Simulation summary

When Mn2Fe3Co2Ni3 in P4/mmm is calculated with PET-OMat-S (machine-learned potential), the C44 is 136.6 GPa, the VRH Poisson's ratio is 0.185, the polycrystalline P-wave velocity is 5.348 km/s, the polycrystalline shear wave velocity is 3.324 km/s and the elastic-constant Debye temperature T_D is 491.2 K.
We ran PET-OMat-S (machine-learned potential) on WMo6 in I4/mmm, tetragonal and found that its C44 is 100.3 GPa, its VRH Poisson's ratio is 0.301, its polycrystalline P-wave velocity is 5.995 km/s, its polycrystalline shear wave velocity is 3.197 km/s and its elastic-constant Debye temperature T_D is 423.3 K.
We ran MACE-MPA-0 (machine-learned potential) on TiSn3S8 in R-3m, rhombohedral and found that its C44 is 22.89 GPa, its VRH Poisson's ratio is 0.267, its polycrystalline P-wave velocity is 4.580 km/s, its polycrystalline shear wave velocity is 2.583 km/s and its elastic-constant Debye temperature T_D is 301.1 K.
When HfAu8 in I4/mmm, tetragonal is calculated with MACE-MPA-0 (machine-learned potential), the C44 is 31.20 GPa, the VRH Poisson's ratio is 0.421, the polycrystalline P-wave velocity is 3.015 km/s, the polycrystalline shear wave velocity is 1.115 km/s and the elastic-constant Debye temperature T_D is 143.1 K.
When Sr4SbAsBr2 in I-4m2, tetragonal is calculated with PET-OMat-S (machine-learned potential), the C44 is 12.51 GPa, the VRH Poisson's ratio is 0.233, the polycrystalline P-wave velocity is 3.271 km/s, the polycrystalline shear wave velocity is 1.929 km/s and the elastic-constant Debye temperature T_D is 193.6 K.
When Ir8Pt in I4/mmm is calculated with PET-OMat-S (machine-learned potential), the C44 is 219.2 GPa, the VRH Poisson's ratio is 0.256, the polycrystalline P-wave velocity is 5.122 km/s, the polycrystalline shear wave velocity is 2.934 km/s and the elastic-constant Debye temperature T_D is 396.8 K.
We ran MACE-MPA-0 (machine-learned potential) on SrLaRu2Ge2 in P4mm and found that its C44 is 26.54 GPa, its VRH Poisson's ratio is 0.223, its polycrystalline P-wave velocity is 3.823 km/s, its polycrystalline shear wave velocity is 2.282 km/s and its elastic-constant Debye temperature T_D is 264.6 K.
When ZrPtSi in P6_3mc, hexagonal is calculated with PET-OMat-S (machine-learned potential), the C44 is 84.12 GPa, the VRH Poisson's ratio is 0.311, the polycrystalline P-wave velocity is 4.996 km/s, the polycrystalline shear wave velocity is 2.615 km/s and the elastic-constant Debye temperature T_D is 336.7 K.